First-principles data

[PBEsol] Zr₄Ti₂NbN₇ (No. 166): elastic constant C33 = 457.8 GPa, elastic constant C44 = 206.3 GPa, Poisson's ratio (Hill average) = 0.255
[PBEsol] ordered LaP₀.₂Sb₀.₈ (No. 139): elastic constant C33 = 149.7 GPa, elastic constant C44 = 19.60 GPa, Poisson's ratio (Hill average) = 0.267, longitudinal speed of sound in a polycrystal = 4.073 km/s, transverse speed of sound in a polycrystal = 2.297 km/s, elastic Debye temperature = 239.0 K